Simulation summary

compound  space group  case  theory  remark  result
Sb_Si substitutional defect at the (131) twin boundary in C54-type TiSi$_{2}$  -  most stable site, one solute atom per 0.73 nm², with a the shortest axis and c the longest  r2SCAN meta-GGA  -  shortest Sb-Si distance from the solute 2.66 Å; shortest Sb-Ti distance from the solute 2.67 Å; Bader partial charge of the Sb impurity atom -0.47 e; antimony solute atomic volume from Voronoi analysis 15.9 Å³
β-Si3N4  P63/m  Zr on Si's site  HSE06 hybrid DFT  a further charge may be stable  most positive stable charge state 0.00 e
substrate-free HfO$_{2}$ film 6 cation layers thick, cut parallel to the (001) plane of the tetragonal P42/nmc crystal  -  indexed on a 3.6 × 3.6 × 5.2 Å cell, with 1 HCl taken up on each face per 25 Å² cell  one-shot HSE06 on r²SCAN+rVV10 orbitals and geometries  not checked against measurements; the film left that phase as it relaxed, and what it became depends on the search; sensitive to the arrangement of H; the k-mesh can miss a band edge  ionization energy of the surface with the higher vacuum level 8.61 eV; ionisation energy on the lower-vacuum-level side 8.38 eV; EA (higher-vacuum-level surface) 3.35 eV; electron affinity relative to the lower of the film's two vacuum levels 3.12 eV; computed VBM–CBM gap (counting any surface states) 5.26 eV
ZnMe2 adsorbed on bare α-Al2O3(0001)  -  coverage 0.73 per nm², reacted: split into ZnCH3 (on O) and CH3 (on Al), 1 Zn-C bond opened  r²SCAN+rVV10  not checked against measurements; other products may be lower  energy change on reactive adsorption of the gas-phase molecule (negative if exothermic) -2.13 eV
amorphous oxide with a metal composition of In:Ga:Zn = 3:1:2  -  O atom (bonded to 3 In and 1 Zn; 2.43 Å from the defect) at interstitial H (charge +1; as a hydroxyl; nearest metals In at 2.6 Å, In at 2.7 Å, In at 2.8 Å, Ga at 2.8 Å and In at 2.9 Å)  r2SCAN meta-GGA  such values missed their lab check; a learned potential made the glass  ¹⁷O quadrupole coupling constant (C_Q) -2.71 MHz; quadrupole asymmetry parameter η 0.75
NiSi(111) slab with one O atom substituted at the Si site 2.5 Å below its Ni/Si-terminated surface  -  axes b < a < c, O relaxes off the site  RPBE on rescaled rev-vdW-DF2 geometries  the same calculation in rev-vdW-DF2 missed its lab check on pure metals; a whole plane shifted sideways, so it may depend on the slab's size; metastable, as the impurity lies over 1 eV lower away from the site  O-for-Si substitutional energy with μ(O) = E(H$_{2}$O, gas) − E(H$_{2}$, gas) and μ(Si) = E(solid Si) per atom 3.14 eV
Mo$_{5}$Si$_{3}$  I4/mcm, tetragonal  antisite Mo on the Si sublattice, the 8h Si site  r2SCAN meta-GGA  -  defect relaxation volume (192-site supercell) 5.4 Å³; shortest defect–Mo distance 2.50 Å; off-center displacement of the Mo defect atom 0.19 Å; Bader charge of the Mo defect atom 0.04 e
pristine (001) facet of monoclinic-phase WO$_{3}$  -  ordered monolayer of the alcohol C12H26O (R-OH → RO* + H*, R = dodecyl, H* on a surface anion), 3.69 molecules per nm², 2 per cell  rev-vdW-DF2  this kind of calculation missed its lab check; protons moved, so the layer isn't quite the equation's product  monolayer thickness (top atom of the uncoated surface to top atom of the molecules, excluding H) 9.7 Å
the gas-phase dissociative ionization e⁻ + InCl3(NHMe2) → InCl2(NHMe2)⁺ + Cl + 2 e⁻  -  -  ωB97M-V//ωB97X-D3(BJ)  not checked against measurements  E$_{th}$ (thermochemical, 0 K) 10.85 eV
gas-phase ion-pair dissociation e⁻ + NbOF$_{2}$ → NbOF⁺ + F⁻ + e⁻  -  -  ωB97M-V//ωB97X-D3(BJ)  not checked against measurements  E$_{th}$ (thermochemical, 0 K) 10.95 eV
the reaction Ir(acac)2* → Ir(CH3C(O)CC(CH3)O)(acac)* + H* on Ir(211)  -  acac: acetylacetonate  harmonic transition-state theory on rev-vdW-DF2  this method missed its lab check on barriers  lg(k$_{fwd}$/s⁻¹) at 200 °C 6.8; lg(k$_{fwd}$/s⁻¹) at 300 °C 8.0; lg(k$_{fwd}$/s⁻¹) at 400 °C 8.9; log10 of the backward rate constant in site⁻¹ s⁻¹ at 300 °C and unit coverages 1.0
gas-phase dissociative ionization e⁻ + InMe(dmae) → InMe⁺ + dmae + 2 e⁻  -  dmae: 2-dimethylaminoethoxo  B2GP-PLYP-D3(BJ)//ωB97X-D3(BJ)  not checked against measurements  E$_{th}$ (thermochemical, 0 K) 9.83 eV
a free-standing (100) film of 6 cation layers cut from antipolar orthorhombic (Pbca) ZrO2  -  indexed on a 10.1 × 5.3 × 5.1 Å cell, with 2 × (O replaced by NH) on each face per 27 Å² cell  r²SCAN+rVV10  not checked against measurements  cation-plane spacing d(1–2), numbered from the outermost plane, mean of top and bottom 2.196 Å; cation-plane spacing d(2–3), numbered from the outermost plane, mean of top and bottom 2.702 Å; cation-plane spacing d(3–4), numbered from the outermost plane, mean of top and bottom 2.320 Å
InGaZnO$_{4}$ (amorphous)  -  O atom (bonded to 1 In and 2 Ga; 3.41 Å from the defect) at an O vacancy (charge +2; the missing O was bonded to 2 Ga and 1 Zn; nearest metals Ga at 2.3 Å, Zn at 2.6 Å, Ga at 3.0 Å, Ga at 3.4 Å and Zn at 3.4 Å)  r2SCAN meta-GGA  such values missed their lab check; a learned potential made the glass  ¹⁷O quadrupole coupling constant (C_Q) 3.83 MHz; quadrupole asymmetry parameter η 0.84
an isolated pair of neutral F and Cr atoms  -  lowest electronic state found, positive if the Cr end is positive  scalar-relativistic r²SCAN  -  dipole moment at R = 0.9 Å -3.60 D; dipole moment at R = 1 Å -3.12 D; dipole moment at R = 1.1 Å -1.76 D; dipole moment at R = 1.2 Å -1.05 D; dipole moment at R = 1.3 Å -0.20 D; dipole moment at R = 1.4 Å 0.67 D
amorphous Ga-Zn oxide (Ga:Zn = 1:1)  -  O atom (bonded to 3 Ga; 2.50 Å from the defect) at an O vacancy holding one H (charge -1; as H on metal; the missing O was bonded to 3 Ga; nearest metals Ga at 1.8 Å, Ga at 1.9 Å, Ga at 2.3 Å, Zn at 3.1 Å and Zn at 3.2 Å)  LAK on r²SCAN geometries  such values missed their lab check; a learned potential made the glass; metals trap two of the electrons, and in HSE06 such forms are almost never as stable as charge +1  ¹⁷O quadrupole coupling constant (C_Q) 4.92 MHz